the study of a defect in HSE06 (on r2SCAN's structures) run on YMgAlGeO6 [P21/c, no. 14], F_O defect finished: HSE06 defect acceptor level above the VBM = 4.60 eV, deepest defect transition level measured from the nearer of the VBM and CBM (HSE06) = 0.94 eV, EC − ED of the dopant (HSE06) = 0.94 eV
the study of a defect in HSE06 (on r2SCAN+rVV10's structures) run on GaOBr [Pca21], N on O's site finished: HSE06 defect acceptor level above the VBM = 1.02 eV, deepest defect transition level measured from the nearer of the VBM and CBM (HSE06) = 1.02 eV
the study of a defect in HSE06 (on r2SCAN's structures) run on NaAlO2 (sodium aluminum dioxide) [Pbca, no. 61], F_O defect finished: HSE06 defect acceptor level above the VBM = 5.53 eV, deepest defect transition level measured from the nearer of the VBM and CBM (HSE06) = 0.17 eV, EC − ED of the dopant (HSE06) = 0.17 eV
the study of a defect in HSE06 (with r2SCAN's lattice and size correction) run on Ag3S2O7 [P-1], N on O's site finished: HSE06 defect acceptor level above the VBM = 0.96 eV, deepest defect transition level measured from the nearer of the VBM and CBM (HSE06) = 0.96 eV
the study of a defect in HSE06 (on r2SCAN+rVV10's structures) run on CdAl2S4 (cadmium aluminum sulfide) [I-42m, no. 121], Cl_S defect finished: HSE06 defect acceptor level above the VBM = 3.15 eV, deepest defect transition level measured from the nearer of the VBM and CBM (HSE06) = 0.51 eV, HSE06 chlorine donor ionization energy = 0.51 eV
the study of a defect in HSE06 (with r2SCAN+rVV10's lattice and size correction) run on P4S7 [P21/c], Cl on S's site finished: HSE06 defect acceptor level above the VBM = 1.95 eV, deepest defect transition level measured from the nearer of the VBM and CBM (HSE06) = 1.48 eV, EC − ED of the dopant (HSE06) = 1.48 eV
the study of a defect in HSE06 (with r2SCAN's lattice and size correction) run on ZnBe2S3 [Fdd2, no. 43], F_S defect finished: HSE06 defect acceptor level above the VBM = 2.77 eV, deepest defect transition level measured from the nearer of the VBM and CBM (HSE06) = 1.32 eV, HSE06 fluorine donor ionization energy = 1.32 eV
the study of a defect in HSE06 (with r2SCAN+rVV10's lattice and size correction) run on wurtzite-stannite Cu2MgSiSe4, V_Se defect finished: HSE06 defect acceptor level above the VBM = 1.72 eV, distance of the deepest anion-vacancy transition level from the closest band edge in HSE06 = 0.50 eV
the study of a defect in HSE06 (with r2SCAN's lattice and size correction) run on MgAu2HfO4 [P2/m], N on O's site finished: HSE06 defect acceptor level above the VBM = 0.08 eV, deepest defect transition level measured from the nearer of the VBM and CBM (HSE06) = 0.08 eV
the study of a defect in HSE06 (with r2SCAN+rVV10's lattice and size correction) run on Ti(NO3)4 (titanium tetranitrate) [P21/c, no. 14], S_N defect finished: HSE06 defect acceptor level above the VBM = 4.69 eV, deepest defect transition level measured from the nearer of the VBM and CBM (HSE06) = 1.67 eV, EC − ED of the dopant (HSE06) = 3.06 eV
a hydrogen-like model (on r2SCAN+rVV10's band mass) run on B2TeF6 [C2, no. 5], H_i defect (remark: a hydrogen-like estimate) finished: HSE06 defect acceptor level above the VBM = 0.08 eV, deepest defect transition level measured from the nearer of the VBM and CBM (HSE06) = 0.08 eV
a hydrogen-like model (on r2SCAN's band mass) run on CuGeSiP3 [Cm], P vacancy (remark: a hydrogen-like estimate) finished: HSE06 defect acceptor level above the VBM = 0.05 eV, distance of the deepest anion-vacancy transition level from the closest band edge in HSE06 = 0.05 eV